Calculated properties

At the DFT-LDA level, BaS₃Sn₂ (I4/mmm) shows a calculated band gap of 0.2 eV.

According to HSE, Ba4PTe2I (I4/mmm) has a calculated band gap of 1.5 eV.

According to HSE, Al₂GaLu₂N₅ (R3̄m) (-2.4% uniaxial deformation along [11̄00]) has a calculated band gap of 2.1 eV.

At the r²SCAN level, ordered ZnS₀.₂₅Te₀.₇₅ (Amm2) shows a calculated band gap of 1.0 eV.

According to DFT-LDA, Heusler AlFe₂V has a calculated band gap of 0.0 eV.

At the r2SCAN+rVV10 level, HfSe₃Te₃Zr₂ (P3m1) (at p = 3 GPa) shows a calculated band gap of 0.0 eV.

According to HSE, CN₃Nb₂W₂ (Amm2) has a calculated band gap of 0.0 eV.

According to HSE, NbRb₃Se₃Te (R3m) has a calculated band gap of 2.6 eV.

At the HSE level, Nb₅Ni (Cmmm) (biaxially strained by +2% in the (001) plane, cell otherwise fixed) shows a calculated band gap of 0.0 eV.

According to HISS+SOC, AgAsLa (P6̄m2) has a calculated band gap of 0.0 eV.

At the HSE level, Ag3VS2Se2 (Cmm2) (on the lattice of Na3VS2Se2) shows a calculated band gap of 1.6 eV.

According to HSE, Ag₂S₄SnZn (Pc) has a calculated band gap of 1.8 eV.

According to evGW0@r2SCAN, MgHg2Zn3S6 (P3m1) (at 0.5 GPa) has a calculated band gap of 2.0 eV.

According to PBEsol0, BeCd₃SeTe₃ (R3m) has a calculated band gap of 2.4 eV.

At the r2SCAN+SOC level, Se₃Ta₂ (P2₁/m) (biaxially strained by -3% in the (010) plane, cell otherwise fixed) shows a calculated band gap of 0.0 eV.

According to r2SCAN+D3(BJ), Bi₃Br₄LuO₄ (I4mm) has a calculated band gap of 2.9 eV.